Calculated properties

| Formula | Space group | System | Functional | Remark | Result |
|---|---|---|---|---|---|
| YVGe | P4/nmm | - | hybrid DFT (HSE06) | - | electronic DOS in a window of about ±0.4 eV centered on the Fermi energy 0.406 states/eV per atom; spin polarization ratio near the Fermi energy 39.54 %; maximum local spin moment 0.201 μ_B |
| orthorhombic Hf$_{4}$Zr$_{2}$C$_{3}$N$_{3}$ | #25 | neutral Hf vacancy (site 1 of 4), calculated in a cell of 24 atoms | r2SCAN+SOC | - | electronic DOS in a window of about ±0.4 eV centered on the Fermi energy 0.152 states/eV per atom |
| triclinic Y$_{6}$P$_{3}$TeSe$_{2}$ | #2 | - | DFT (r2SCAN) | - | electronic DOS in a window of about ±0.4 eV centered on the Fermi energy 0.321 states/eV per atom |
| tetragonal FeNiZn$_{2}$ | #99 | neutral Fe vacancy, calculated in a cell of 32 atoms | BEEF-vdW | - | electronic DOS in a window of about ±0.4 eV centered on the Fermi energy 0.577 states/eV per atom; spin polarization ratio near the Fermi energy -26.62 %; total spin moment m$_{s}$ of the cell 19.23 μ_B; maximum local spin moment 2.471 μ_B |
| tetragonal Ba$_{2}$Mg$_{4}$Sn$_{3}$Bi | #115 | - | r2SCAN+SOC | - | electronic DOS in a window of about ±0.4 eV centered on the Fermi energy 0.175 states/eV per atom |
| monoclinic WAl$_{3}$ | #12 | Zr at the W position (11-fold site), Zr doping level: 25% | hybrid DFT (HSE06) | - | electronic DOS in a window of about ±0.4 eV centered on the Fermi energy 0.260 states/eV per atom |
| IrRhNi2Al4 | P4/mmm | Cu substituting for Ni, 1 in 8 | HISS | - | electronic DOS in a window of about ±0.4 eV centered on the Fermi energy 0.239 states/eV per atom |
| hexagonal NbS | #187 | - | AM05 | - | electronic DOS in a window of about ±0.4 eV centered on the Fermi energy 0.576 states/eV per atom |
| Be12Nb | I4/mmm | - | BLYP | - | electronic DOS in a window of about ±0.4 eV centered on the Fermi energy 0.199 states/eV per atom |
| trigonal Ti$_{3}$Al$_{3}$Si$_{2}$C$_{4}$ | #164 | neutral Al antisite on the Ti site (6-fold site), calculated in a cell of 48 atoms | DFT (r2SCAN) | doubtful: the cells may differ in a second way, such as a distortion that only some of them made, so their differences needn't come from the stated change | electronic DOS in a window of about ±0.4 eV centered on the Fermi energy 0.219 states/eV per atom |
| rock-salt TaC | #225 | - | DFT (PBEsol) | - | electronic DOS in a window of about ±0.4 eV centered on the Fermi energy 0.309 states/eV per atom |
| monoclinic ordered Mg$_{2.5}$Zn$_{0.5}$In | #12 | neutral In vacancy, calculated in a cell of 32 atoms | SCAN+rVV10 | - | electronic DOS in a window of about ±0.4 eV centered on the Fermi energy 0.382 states/eV per atom |
| D022 NbPd$_{3}$ | #139 | Ca at the Nb position, site fraction 1/9 | SOGGA11 | - | electronic DOS in a window of about ±0.4 eV centered on the Fermi energy 0.502 states/eV per atom |
| orthorhombic CoNiSi$_{4}$ | #59 | - | AM05 | - | electronic DOS in a window of about ±0.4 eV centered on the Fermi energy 0.199 states/eV per atom |
| orthorhombic Pd$_{2}$Ni$_{3}$GeSi$_{3}$ | #38 | - | DFT (PBEsol) | - | electronic DOS in a window of about ±0.4 eV centered on the Fermi energy 0.359 states/eV per atom |
| tetragonal La$_{3}$SnO$_{2}$ | #139 | H at the O position, site fraction 1/10 | DFT (r2SCAN) | - | electronic DOS in a window of about ±0.4 eV centered on the Fermi energy 0.459 states/eV per atom |
| orthorhombic Sr$_{2}$MgPd$_{3}$Ge$_{4}$ | #21 | Ba at the Sr position, site fraction 1/6 | DFT (r2SCAN) | - | electronic DOS in a window of about ±0.4 eV centered on the Fermi energy 0.462 states/eV per atom |
| tetragonal YGaAl$_{2}$ | #123 | In at the Al position, site fraction 1/16 | DFT (PBEsol) | - | electronic DOS in a window of about ±0.4 eV centered on the Fermi energy 0.340 states/eV per atom |
| monoclinic NbVC | #12 | neutral Nb antisite on the vanadium site, calculated in a cell of 36 atoms | hybrid DFT (HSE06) | - | electronic DOS in a window of about ±0.4 eV centered on the Fermi energy 0.320 states/eV per atom |
| LaPdAl11 | P-1 | neutral Al vacancy (next to 10 Al), 26-atom cell | hybrid DFT (HSE06) | - | electronic DOS in a window of about ±0.4 eV centered on the Fermi energy 0.360 states/eV per atom |
| tetragonal Y$_{2}$PdAg | #123 | neutral Pd antisite on the Y site, calculated in a cell of 32 atoms | r2SCAN+SOC | - | electronic DOS in a window of about ±0.4 eV centered on the Fermi energy 0.634 states/eV per atom |
| Mn2Co4ZnIn | P4/mmm | - | HSE03 | - | electronic DOS in a window of about ±0.4 eV centered on the Fermi energy 0.445 states/eV per atom; spin polarization ratio near the Fermi energy -44.96 %; maximum local spin moment 3.804 μ_B |
| tetragonal PtCu$_{2}$Al | #119 | Si at the Al position, site fraction 1/8 | DFT (r2SCAN) | - | electronic DOS in a window of about ±0.4 eV centered on the Fermi energy 0.334 states/eV per atom |
| BaSr2Ca3 | P4/mmm | Mg substituting for Sr, 1 in 8 | hybrid DFT (HSE06) | - | electronic DOS in a window of about ±0.4 eV centered on the Fermi energy 1.133 states/eV per atom |